First-principles data

Task: estimate the r²SCAN result for the (111) surface of Ir2Si (space group P4/nmm).
Answer: surface energy per unit area 1.6 J m-2